DFT results

formula	space group	method	result
VRuBi	P4/nmm	r²SCAN+rVV10	exfoliation energy (E_exf) 34.8 meV/Å²; E_exf per atom 55 meV/atom; density of states D(EF) of the free-standing layer 0.59 per eV per atom; monolayer work function 3.53 eV; monolayer thickness between outermost atomic centers 8.10 Å
AsTe	C2, no. 5	r²SCAN+rVV10	exfoliation energy (E_exf) 17.6 meV/Å²; E_exf per atom 97 meV/atom; monolayer ionization energy 5.22 eV
SnSbSe3	R3m	r²SCAN+rVV10	exfoliation energy (E_exf) 21.4 meV/Å²; E_exf per atom 59 meV/atom; density of states D(EF) of the free-standing layer 0.49 per eV per atom; vacuum level difference between the two sides of the monolayer 0.09 eV; monolayer thickness between outermost atomic centers 6.87 Å
Bi2MgF12	P-1	r²SCAN+rVV10	exfoliation energy (E_exf) 20.4 meV/Å²; E_exf per atom 33 meV/atom; monolayer ionization energy 11.06 eV
RuLiCl2F4	P-42_1m, no. 113	r²SCAN+rVV10	exfoliation energy (E_exf) 16.4 meV/Å²; E_exf per atom 24 meV/atom; exfoliation energy relative to a lower-energy bulk stacking 17.0 meV/Å²; monolayer ionization energy 7.71 eV
IrTi2S6	C2/m, no. 12	r²SCAN+rVV10	exfoliation energy (E_exf) 20.9 meV/Å²; E_exf per atom 67 meV/atom; exfoliation energy relative to a lower-energy bulk stacking 21.9 meV/Å²; density of states D(EF) of the free-standing layer 0.28 per eV per atom; monolayer work function 6.18 eV
SiSb	C2/m, no. 12	r²SCAN+rVV10	exfoliation energy (E_exf) 16.7 meV/Å²; E_exf per atom 64 meV/atom; monolayer ionization energy 5.35 eV
Cu2MoSe4	P-42m	r²SCAN+rVV10	exfoliation energy (E_exf) 19.2 meV/Å²; E_exf per atom 83 meV/atom; exfoliation energy relative to a lower-energy bulk stacking 21.0 meV/Å²; monolayer ionization energy 5.44 eV
ZnSb2Te	R3m, no. 160	r²SCAN+rVV10	exfoliation energy (E_exf) 28.9 meV/Å²; E_exf per atom 112 meV/atom; vacuum level difference between the two sides of the monolayer 1.53 eV; monolayer thickness between outermost atomic centers 5.09 Å
Ca2Cu	Pnma	r²SCAN+rVV10	exfoliation energy (E_exf) 61.5 meV/Å²; E_exf per atom 256 meV/atom; density of states D(EF) of the free-standing layer 0.63 per eV per atom; monolayer work function 3.01 eV; monolayer thickness between outermost atomic centers 4.72 Å
FeBaSi	Cmcm, no. 63	r²SCAN+rVV10	exfoliation energy (E_exf) 37.4 meV/Å²; E_exf per atom 107 meV/atom; exfoliation energy relative to a lower-energy bulk stacking 40.9 meV/Å²; density of states D(EF) of the free-standing layer 0.68 per eV per atom; monolayer work function 2.68 eV
C4H4ILiO5	P2_1/c, no. 14	r²SCAN+rVV10	exfoliation energy (E_exf) 13.9 meV/Å²; E_exf per atom 24 meV/atom; monolayer ionization energy 6.72 eV
VIrTe4	Pmn2_1, no. 31	r²SCAN+rVV10	exfoliation energy (E_exf) 25.8 meV/Å²; E_exf per atom 103 meV/atom; density of states D(EF) of the free-standing layer 0.32 per eV per atom; monolayer work function 4.92 eV; monolayer thickness between outermost atomic centers 3.71 Å
LuBr3	R-3, no. 148	r²SCAN+rVV10	exfoliation energy (E_exf) 11.0 meV/Å²; E_exf per atom 57 meV/atom; monolayer ionization energy 7.73 eV; electron affinity (EA) of a single layer 3.00 eV
Li2ReCl6	R-3	r²SCAN+rVV10	exfoliation energy (E_exf) 12.2 meV/Å²; E_exf per atom 45 meV/atom; monolayer ionization energy 7.06 eV
AlAuSe2	Ibam, no. 72	r²SCAN+rVV10	exfoliation energy (E_exf) 20.8 meV/Å²; E_exf per atom 106 meV/atom; monolayer ionization energy 5.23 eV
SnPtSe4	P2/m, no. 10	r²SCAN+rVV10	exfoliation energy (E_exf) 20.3 meV/Å²; E_exf per atom 84 meV/atom; exfoliation energy relative to a lower-energy bulk stacking 21.7 meV/Å²
C3H6BiN9O	P2_1/c, no. 14	r²SCAN+rVV10	exfoliation energy (E_exf) 13.8 meV/Å²; E_exf per atom 12 meV/atom; monolayer ionization energy 5.40 eV
C2H8CaO6P2	C2/c, no. 15	r²SCAN+rVV10	exfoliation energy (E_exf) 9.7 meV/Å²; E_exf per atom 10 meV/atom; monolayer ionization energy 6.51 eV; electron affinity (EA) of a single layer 0.43 eV
YPSe2S2	P-1	r²SCAN+rVV10	exfoliation energy (E_exf) 13.5 meV/Å²; E_exf per atom 50 meV/atom; monolayer ionization energy 6.47 eV; electron affinity (EA) of a single layer 4.46 eV
NiSe2I	C2/m, no. 12	r²SCAN+rVV10	exfoliation energy (E_exf) 13.6 meV/Å²; E_exf per atom 37 meV/atom; density of states D(EF) of the free-standing layer 0.41 per eV per atom; monolayer work function 5.31 eV; monolayer thickness between outermost atomic centers 7.47 Å
Bi2MoO10Te2	C2/c, no. 15	r²SCAN+rVV10	exfoliation energy (E_exf) 51.5 meV/Å²; E_exf per atom 117 meV/atom; monolayer ionization energy 6.14 eV; electron affinity (EA) of a single layer 3.11 eV
CdPb2O2IBr	Cm, no. 8	r²SCAN+rVV10	exfoliation energy (E_exf) 21.4 meV/Å²; E_exf per atom 75 meV/atom; vacuum level difference between the two sides of the monolayer 0.07 eV
Zn2Sr2BaSi2	R-3m, no. 166	r²SCAN+rVV10	exfoliation energy (E_exf) 54.2 meV/Å²; E_exf per atom 124 meV/atom; density of states D(EF) of the free-standing layer 0.34 per eV per atom; monolayer work function 3.09 eV; monolayer total magnetic moment 1.83 μB per formula unit